First-principles data

Compound & Space group & Case & Functional & Energy change on hydrolysis to give H₂S [eV per H₂O] \\
\hline
MgLi₂SiS₄ & Pnma & anion: S & r2SCAN & -1.04 \\